Within DFT-r2SCAN, a neutral O monovacancy in tetragonal PaAuO4 (space group I4/mcm, No. 140) (μ_O at the O-rich limit) is found to have a formation energy of 2.2 eV.

Within DFT-r2SCAN, a neutral B monovacancy in orthorhombic europium(II) metaborate (space group Pccn, No. 56) (μ_B at the B-rich limit) is found to have a formation energy of 0.8 eV.

A neutral Cd monovacancy in trigonal Al2Zn6Cd3S11 (space group P31m, No. 157) (μ_Cd at the Cd-rich limit) was studied in r2SCAN+rVV10, where its formation energy equals 2.3 eV.

Within r2SCAN+rVV10, a neutral I monovacancy in trigonal BiBa2CsI2 (space group P-3m1, No. 164) (μ_I at the I-rich limit) is found to have a formation energy of 3.8 eV.

A neutral Al monovacancy in AlHf2N MAX phase (space group P6_3/mmc, No. 194) (μ_Al at the Al-rich limit) was studied in DFT-r2SCAN, where its formation energy equals 3.4 eV.

A neutral O vacancy in Pd2VO6 (space group P42/mnm) (O-rich) was studied in DFT-r2SCAN, where its formation energy equals 1.4 eV.

Within DFT-r2SCAN, a neutral Pt monovacancy in rhombohedral Pt8Ce (space group R32, No. 155) (μ_Pt at the Pt-rich limit) is found to have a formation energy of 0.6 eV.

A neutral Te monovacancy in tetragonal HgNa4Te2 (space group P4/mmm, No. 123) (μ_Te at the Te-rich limit) was studied in r2SCAN+rVV10, where its formation energy equals 3.5 eV.

A neutral W monovacancy in 2H-tungsten diselenide (μ_W at the W-rich limit) was studied in r2SCAN+rVV10, where its formation energy equals 5.4 eV.

A neutral Te monovacancy in trigonal HgBaNa2Te2 (space group P-3m1, No. 164) (μ_Te at the Te-rich limit) was studied in r2SCAN+rVV10, where its formation energy equals 3.8 eV.

A neutral N monovacancy in rhombohedral Th3AsN3 (space group R-3, No. 148) (μ_N at the N-rich limit) was studied in DFT-r2SCAN, where its formation energy equals 2.6 eV.

Within DFT-HSE06, a neutral Se vacancy in Cu2MgSiSe4 (space group Pmn21) (Se-rich) is found to have a formation energy of 2.9 eV.